We ran r2SCAN on Ba3IrO6(001) [C2/m, No. 12] (terminated by half a plane of Ba over O) and found that its directionally averaged tensile surface stress is 1.6 N/m.